Computed values

CaCu2Zn3 [P6/mmm, No. 191], neutral Cu-site vacancy (V(Cu)), 36-atom host supercell, chemical potentials taken from the elemental phases by GGA-PBEsol -> formation energy 0.82 eV
Mg3Y2 [P4/mmm, No. 123], neutral Mg-site vacancy (V(Mg)) (site 4 of 4), Y-rich limit, 40-atom supercell by GGA-PBEsol -> formation energy 1.53 eV